First-principles data

tetragonal AgGa₂PSe₂ in I4̄m2, +0.5% isotropic strain within the (001) plane / mBJ / computed min. direct gap: 1.369 eV
monoclinic ScWN₃ in C2/m / MS-PBEl / computed min. direct gap: 0.860 eV